Simulation summary

| formula | symmetry | system | theory | speed of sound (longitudinal, polycrystalline) [km s⁻¹] | polycrystalline shear wave velocity [km s⁻¹] | Debye characteristic temperature from elastic data [K] | lab value |
|---|---|---|---|---|---|---|---|
| AlGa3N4 | Pm-3m, no. 221 | - | GFN1-xTB (tight binding) | 6.055 | 3.470 | 518.2 | - |
| InSb | F-43m, no. 216 | keeping the GaSb lattice | PET-OMat-S (machine-learned potential) | 3.776 | 1.050 | 114.7 | unstrained InSb (zincblende, F-43m): Debye temperature 203 K (300 K) |